r²SCAN with HSE06 band edges predicts that magnesium replacing sodium (MgNa) in Na3Sn2ClF6 (No. 167) (site 6b at 0 0 0, in the growth that favours it most) has a defect formation energy ΔHD,q (q = +1, EF = EV) of -1.76 eV, a defect formation energy ΔHD,q (q = 0, EF = EV) of 1.27 eV and a defect formation energy ΔHD,q (q = -1, EF = EV) of 5.31 eV.
HSE06 hybrid DFT gives silicon replacing scandium complexed with nitrogen replacing oxygen (SiSc–NO) in bixbyite Sc2O3 a net magnetic moment of the defect with charge +5 of 1 μB, a net magnetic moment of the defect with charge +4 of 0 μB, a net magnetic moment of the defect with charge +3 of 1 μB, a net magnetic moment of the defect with charge +2 of 0 μB, a net magnetic moment of the defect with charge +1 of 1 μB and a net magnetic moment of the defect with charge 0 of 0 μB.